Calculated properties

RbScTe2 (R-3m), (11-20) facet, 10.6 Å thin film; r2SCAN+D3(BJ)-ATM; valence band maximum below the vacuum level: 4.28 eV
Rb2PoCl6 (I4/m), (101) facet, 11.9 Å thin film; HSEsol; theoretical bandgap energy: 4.32 eV